Simulation summary

4L WSe2 with the stacking sequence AbA/BcB/CaC/AcA (stacking listed bottom to top, anions in uppercase) was studied in rev-vdW-DF2 (remark: not checked against measurements), where its valence band maximum relative to the vacuum above equals -5.128 eV and its conduction band minimum relative to the vacuum above equals -4.046 eV.